Simulation summary

## SiO2 on a Si(001) substrate (model #2), Si dangling bond (backed by three Si, a centre of the Pb family) near the interface, 1.1 Å from interface 1 on the Si side
TASK results
remark: one site in one model; the same calculation in HSE06 failed its lab check
transition level above valence band of Si (0/-1): 0.81 eV

## HfO2 over a SiO2 interfacial layer on Si(110), Si dangling bond (backed by three Si, a centre of the Pb family) near the interface, interface 1 (SiO2 on the upper Si(110) face), 0.9 Å into the Si
HISS results
remark: one site in one model; one charge is only metastable; the same calculation in HSE06 failed its lab check
transition level above valence band of Si (0/-1): 1.59 eV